We ran ωB97M-V//ωB97X-D3(BJ) on the product complex of the gas-phase ligand exchange WH3(O)F + AlH3 → WH4(O) + AlH2F (singlet) (remark: not checked against measurements) and found that its ΔH_298 with respect to the isolated reactants is -186.7 kJ mol⁻¹.
We ran harmonic transition-state theory on RPBE//rev-vdW-DF2 on the reaction Ru(dmbd)(CO)3* → Ru(dmbd)(CO)2* + CO* on Ru(10-15) precovered with 1.2 dmbd per nm² (1.69 nm² cell, dmbd: 2,3-dimethylbutadiene) (remark: only an estimate, as no saddle converged; may be too fast, as any rise to the separated fragments isn't counted) and found that its log10 of the unblocked reaction probability per gas-surface encounter at 300 °C (no blocking by the layer) is 0.0.
We ran DFT-HSE06 on the F_O defect in monoclinic O2Zr (on the O site with 3 Zr neighbours at a mean 2.09 Å, net spin 0 μB at charge +1 and 1 μB at charge 0) (remark: such energies were too low in their lab check) and found that its vertical optical ionization energy, electron to the conduction band, initial charge state 0 is 1.03 eV.
We ran HSE06 + transition-state theory with a kT/h prefactor on a normal Si-O bond in the near-interface region of the HfO2/Si(001) stack (0.4 Å into the Si from interface 1, the upper (001) face of Si against HfO2, total charge 0, reaction: Si-O + H2O → Si-OH + H-O) (remark: one path at one site in one model; the bonds that change differ from those named; not checked against measurements) and found that its common logarithm of the forward rate coefficient in s⁻¹, with zero-point correction, at 125 °C is -4.0, its common logarithm of the forward rate coefficient in s⁻¹, with zero-point correction, at 400 °C is 3.1, its log10(k_rev/s⁻¹) with zero-point energy correction at 125 °C is 2.6 and its log10(k_rev/s⁻¹) with zero-point energy correction at 400 °C is 7.1.
We ran ωB97M-V//ωB97X-D3(BJ) on the gas-phase dissociation Zr(NMe2)3(SMe)⁺ → Zr(NMe2)3 + SMe⁺ (rearranged) (remark: not checked against measurements) and found that its fragmentation energy at 0 K is 4.58 eV.
We ran DFT-r2SCAN on an O atom (bonded to 2 Ga and 2 Zn; 2.82 Å from the defect) at an O vacancy (charge +2; the missing O was bonded to 2 Ga and 1 Zn; nearest metals Zn at 2.4 Å, Ga at 2.5 Å, Ga at 2.8 Å, Ga at 2.9 Å and Zn at 3.3 Å) in amorphous ternary oxide containing gallium and zinc in a mole ratio of 2 to 1 (remark: not checked against measurements; a learned potential made the glass; without the cell's charged background, about 0.2 eV higher per unit of positive charge; with the core hole its sign may differ) and found that its initial-state chemical shift of the O 1s binding energy from its mean in the defect-free film is 0.31 eV and its ΔEB(O 1s, initial state) with respect to the same site in the defect-free cell is 0.36 eV.
We ran optB86b-vdW on r2SCAN geometries on Os impurity in IrSi [Pnma, No. 62] (rich limits set by the pure elements or spontaneous vacancies, ignoring other compounds) (remark: not checked against measurements) and found that its Q_int (equilibrium, Ir-rich, from the most stable site) is 3.85 eV and its Q_int (equilibrium, Si-rich, from the most stable site) is 5.14 eV.
When an ordered monolayer of the amine C6H7N (R-NH2 → RNH2*, R = phenyl) on bare W(110) is calculated with rev-vdW-DF2 (remark: not checked against measurements; a small difference, which magnifies errors; at one density or more, a ring has leant over, and binds through its carbons), the incremental reaction energy per added molecule (3.54 → 4.04 nm⁻², negative if exothermic) is 0.7 eV.